ordered In0.75Ga0.25Te, freestanding sheet, +1.5% equibiaxial in-plane strain
functional: DFT (PBE)
IP: 5.4 eV

SiP, sheet, -1% biaxial strain in its plane
functional: HSE06@PBE
IP: 6.2 eV

In5GaSe6, freestanding sheet, +2.4% equibiaxial in-plane strain
functional: DFT (PBE)
IP: 5.8 eV

ordered AlSe0.5S0.5, freestanding sheet, +1% equibiaxial in-plane strain
functional: HSE06@PBE
remark: doubtful
IP: 6.4 eV

Ti2Se3S, sheet, +4.5% biaxial strain in its plane
functional: PBE+rVV10L
IP: 6.3 eV

NiCl2, freestanding sheet, +1.2% equibiaxial in-plane strain
functional: PBE+U
IP: 7.8 eV

Sn2Ge2Se5S3, freestanding sheet
functional: HSE06@PBE
remark: doubtful
IP: 6.4 eV

CaH4ZnO4, freestanding sheet, -0.5% equibiaxial in-plane strain
functional: HSE06@PBE
IP: 5.9 eV

ZrS2, sheet
functional: DFT-LDA
IP: 6.5 eV

CdH2O2, freestanding sheet
functional: DFT (PBEsol)
IP: 4.3 eV

GeS, freestanding sheet
functional: DFT (PBEsol)
IP: 4.6 eV

Ga3As3H2, freestanding sheet, cell parameters taken from Ga3P3H2
functional: DFT (PBEsol)
remark: doubtful
IP: 3.1 eV